Computed values

Crystal & System & Theory & Result \\
\hline
post-reactive complex for RhCl₃ + Ga(CH₃)₃ → Rh(CH₃)Cl₂ + Ga(CH₃)₂Cl (ligand exchange, gas phase) & singlet state & ωB97X-D3(BJ) & distance between the Rh and Cl atoms whose bond is broken in the reaction 2.72 Å; Mayer bond index of the Rh-Cl bond that the reaction cleaves 0.28; distance between the Ga and C atoms whose bond is broken in the reaction 4.03 Å; Mayer bond index of the Ga-C bond that the reaction cleaves 0.00; r_Rh–C (bond formed during the reaction) 2.00 Å; Mayer bond order (MBO) of the Rh–C bond created during the reaction 1.06 \\
entrance-channel complex of the gas-phase RhHCl$_2$ + AlH$_3$ → RhH$_2$Cl + AlH$_2$Cl exchange reaction & on the triplet surface & ωB97X-D3(BJ) & distance between the Rh and Cl atoms whose bond is broken in the reaction 2.22 Å; Mayer bond index of the Rh-Cl bond that the reaction cleaves 1.06; distance between the Al and H atoms whose bond is broken in the reaction 1.74 Å; Mayer bond index of the Al-H bond that the reaction cleaves 0.50; r_Rh–H (bond formed during the reaction) 1.81 Å; Mayer bond order (MBO) of the Rh–H bond created during the reaction 0.46 \\
encounter complex for gas-phase conversion of RhCl₃ and BBr₃ into RhBrCl₂ and BBr₂Cl by ligand exchange & singlet state & ωB97X-D3(BJ) & distance between the Rh and Cl atoms whose bond is broken in the reaction 2.21 Å; Mayer bond index of the Rh-Cl bond that the reaction cleaves 1.02; distance between the B and Br atoms whose bond is broken in the reaction 1.91 Å; Mayer bond index of the B-Br bond that the reaction cleaves 1.22; r_Rh–Br (bond formed during the reaction) 2.63 Å; Mayer bond order (MBO) of the Rh–Br bond created during the reaction 0.37 \\
transition state of the ligand-exchange reaction RhCl₃ + SiH₃N(CH₃)₂ → Rh(N(CH₃)₂)Cl₂ + SiH₃Cl in the gas phase & on the singlet potential energy surface & ωB97X-D3(BJ) & length of the breaking Rh–Cl bond 2.35 Å; Rh-Cl Mayer bond order (breaking bond) 0.61; length of the breaking Si–N bond 1.99 Å; Si-N Mayer bond order (breaking bond) 0.61; r(Rh–N) for the bond being formed 1.93 Å; Mayer bond order of the developing rhodium–nitrogen bond 0.81 \\